First-principles data

Crystal  Symmetry  Case  Theory  Remark  Surface energy [J/m2]
L10 NiFe  P4/mmm  (110) surface, 7.0 Å film  DFT (LDA)  -  3.37
zincblende gallium(III) nitride (110) surface  -  film thickness 11.1 Å  DFT-PBE  doubtful: it includes the strain energy of another functional's geometry  2.02